Q: What does PBEsol give for a neutral P interstitial (P_i) in Al7P4As3 in P1, No. 1 (supercell of 28 atoms) (remark: doubtful)?
A: The total magnetization of the cell is 0.330 μ_B and the largest local spin magnetic moment μ_spin is 0.035 μ_B.

Task: estimate the r²SCAN+SOC result for the (001) face of Ca4Ir in I4_1/amd, No. 141 (6.1 Å thick film).
Answer: work function 2.96 eV

Task: estimate the PBEsol result for Ta substituting for Nb (15-fold site) in Nb6Zn7 in R-3m (1 in 24).
Answer: near-Fermi-level density of states (DOS, window half-width ≈ 0.4 eV) 0.667 states/eV per atom

Task: estimate the LDA result for the (001) face of PtSbAs in P2_1/c, No. 14 (6.3 Å thick film) (remark: doubtful: it includes the strain energy of another functional's geometry).
Answer: surface formation energy 1.05 J m⁻²

Q: What does SevenNet-0 (machine-learned potential) give for the (110) face of cubic Rb3Bi in Fm-3m, No. 225 (15.8 Å thick film)?
A: The surface formation energy is 0.05 J m⁻².

Q: What does HSE06 give for the (100) face of Li2HgHF6 in C2/m, No. 12 (5.6 Å thick film)?
A: The calculated band-gap energy is 0.00 eV.

Task: estimate the HSE03 result for a substitutional Ta impurity at the Sc site (Ta_Sc) (next to 4 Ag, 3 Ga and 1 Zn) in Sc4Ag2ZnGa in R-3m, No. 166 (1 out of 16).
Answer: near-Fermi-level density of states (DOS, window half-width ≈ 0.4 eV) 0.610 states/eV per atom

Task: estimate the HSE06+D3(BJ) result for an isolated sheet of At2Br in C2, No. 5 (3-layer slab) (remark: doubtful).
Answer: reciprocal of the direction-averaged inverse hole effective mass 1.105 mₑ

Q: What does optB88-vdW give for In substituting for Hg (site 4 of 4) in Hg4Zn3Te7 in Cm (1 in 12) (remark: doubtful: it includes the strain energy of another functional's geometry)?
A: The substitutional energy is -0.13 eV.

Task: estimate the r²SCAN+rVV10 result for a substitutional Cr impurity at the Pd site (Cr_Pd) in palladium diselenide in Pa-3, No. 205 (1 out of 8).
Answer: substitutional energy -0.68 eV

Q: What does PBEsol give for the (11-20) face of V4C2PS in P-6m2, No. 187 (7.6 Å thick film)?
A: The work function is 5.07 eV.

Q: What does LDA give for a neutral Ca-on-Sb antisite (9-fold site) in CaCu6Sb4 in P3 (33-atom cell, from the pure elements) (remark: doubtful: it includes the strain energy of another functional's geometry)?
A: The E_form is -1.57 eV.

Task: estimate the LDA+U result for Cu6InO8Cl in Fm-3m, No. 225.
Answer: near-Fermi-level density of states (DOS, window half-width ≈ 0.4 eV) 0.458 states/eV per atom

Task: estimate the PBEsol+DMFT result for a substitutional Ru impurity at the Fe site (Ru_Fe) (site 1 of 2) in Fe2Co3 in P-6m2, No. 187 (25% Ru substitution).
Answer: largest long-lived d-shell local moment in the paramagnetic state 0.684 μ_B and largest instantaneous d-electron local moment 1.945 μ_B

When SrTiO3 (Pm-3m) is measured, the density is 5.13 g/cm³ (synthetic).
Q: What does HSE06 give for strontium titanate in R-3, No. 148?
A: The cell length a is 5.360 angstrom, the unit cell dimension c is 15.87 angstrom, the D_calc is 4.630 g/cm^3, the nearest-neighbor distance averaged over all atoms is 1.993 angstrom and the shortest interatomic contact is 1.887 angstrom.

Task: estimate the PBEsol result for the (110) surface of V3Mo in Fm-3m (4.2 Å film).
Answer: near-Fermi-level density of states (DOS, window half-width ≈ 0.2 eV) 1.612 states/eV per atom